Computed values

[PBEsol on rescaled r2SCAN geometries] excess boron atom in a-Ta2N, in one cell, at the highest saddle of the easiest endless path, with nearby atoms N 1.55, Ta 2.19, Ta 2.20, Ta 2.31, Ta 2.33, Ta 2.34, Ta 2.77 Å away, without zero-point energy (remark: not checked against measurements; a most stable site has a host atom moved to another place, and a lower one may have been missed; an unconverged hop may be higher; for H in metallic glasses such barriers are mostly above the measured ones; a learned potential made the glass): diffusion energy barrier = 2.77 eV
[r2SCAN] excess sulfur atom in a-Ta36Si14N50, one supercell, rate-limiting saddle of the lowest-barrier percolating path, Si at 2.03 Å and Ta at 2.34, 2.61 and 2.63 Å nearby, without ZPE (remark: not checked against measurements; a cell of the glass isn't fully settled; the settled glass's own saddles weren't calculated, which makes the barrier unsure; a most stable site has a host atom moved to another place, and a lower one may have been missed; for H in metallic glasses such barriers are mostly above the measured ones; a learned potential made the glass): diffusion energy barrier = 3.72 eV
[RPBE on rescaled r2SCAN geometries] an extra C atom in amorphous Ta4N5, in one cell, at the highest saddle of the easiest endless path, with nearby atoms N 1.50, Ta 2.02, Ta 2.06, Ta 2.37 Å away, without zero-point energy (remark: not checked against measurements; a most stable site has a host atom moved to another place, and a lower one may have been missed; an unconverged hop may be higher; for H in metallic glasses such barriers are mostly above the measured ones; a learned potential made the glass): diffusion energy barrier = 3.91 eV
[r2SCAN] excess boron atom in a-W2N, single cell, highest saddle along the lowest-barrier percolating path, neighbours W at 1.99, 2.09, 2.16, 2.21 Å, no ZPE (remark: not checked against measurements; the glass itself settled at a site, which makes this unsure; a most stable site has a host atom moved to another place, and a lower one may have been missed; for H in metallic glasses such barriers are mostly above the measured ones; a learned potential made the glass): diffusion energy barrier = 3.43 eV